{"formula": "copper (110) (clean starting surface, added nitrogen coverage 1.4 nm⁻²)", "case": "recoil ejection of N from the surface, T = 0 K, cell area A = 0.72 nm², outward recoil ⊥ surface, outermost N bound to 5 substrate Cu atoms", "xc": "r2SCAN molecular dynamics", "remark": "not checked against measurements", "est. post-escape outward K.E. of N (recoil energy 4.789 eV) [eV]": 0.12, "est. post-escape outward K.E. of N (recoil energy 6.645 eV) [eV]": 2.04}